First-principles data

Ac2Pd6Si in Pmmn, orthorhombic, (120) slab
functional: LDA
work function: 3.99 eV

TmAgSi in P-62m, hexagonal
functional: r²SCAN
formation energy: -0.64 eV/atom